According to r2SCAN-L, HfZrMn4 (F-43m) (remark: doubtful) has an energy of formation of -0.24 eV per atom.
According to SOGGA11, ordered YTaGe0.5Si0.5 (P4mm) has an energy of formation of -0.70 eV per atom.
According to HSE, Cu2HgSnSeSTe2 (P1) has an energy of formation of -0.32 eV per atom.
At the r²SCAN level, K2Cd2SnTe4 (C2/m) shows an energy of formation of -0.75 eV per atom.
At the r²SCAN level, Ge4TaV (C2/m) shows an energy of formation of -0.10 eV per atom.
According to r²SCAN, ordered Cs0.5Rb0.25K0.25I (Cmmm) has an energy of formation of -1.85 eV per atom.
At the mBEEF level, GaScSiZn (Pmmm) shows an energy of formation of -0.37 eV per atom.
According to HSE, GaGeSb (P-3m1) has an energy of formation of -0.08 eV per atom.
According to HSE, CN4V2Zr3 (P3m1) (remark: doubtful) has an energy of formation of -1.00 eV per atom.
According to WC, ScHfSnN (P63mc) (remark: doubtful: it includes the strain energy of another functional's geometry) has an energy of formation of -1.31 eV per atom.
At the r²SCAN level, GePbSi4 (P3m1) shows an energy of formation of 0.22 eV per atom.
At the optB88-vdW level, BiSbSeTe2 (P2/m) shows an energy of formation of -0.26 eV per atom.
According to optB88-vdW, Cs2GeHgSe4 (I-42m) (remark: doubtful: it includes the strain energy of another functional's geometry) has an energy of formation of -0.73 eV per atom.
At the OFR2 level, CsS2Sc (P-3m1) shows an energy of formation of -1.85 eV per atom.
According to GGA-PBEsol, SnSi6C (P-42m) has an energy of formation of 0.29 eV per atom.
At the rSCAN level, Si3Y2 (Imm2) shows an energy of formation of -0.70 eV per atom.